Within LAK on r2SCAN geometries, an O atom (bonded to 1 In and 3 Zn; to 2 In, 1 Ga and 1 Zn without the defect; 1.82 Å from the defect) at interstitial H (charge -1; as a hydroxyl; nearest metals Zn at 2.2 Å, Zn at 2.3 Å, Ga at 2.4 Å, In at 2.7 Å and In at 3.0 Å) in InGaZnO₄ in the amorphous state (remark: such values missed their lab check; a learned potential made the glass; it may ionize in a larger cell; metals trap two of the electrons, and in HSE06 such forms are almost never as stable as charge +1; includes a lasting rearrangement of the glass) is found to have a quadrupole coupling C_Q of ¹⁷O of 1.56 MHz.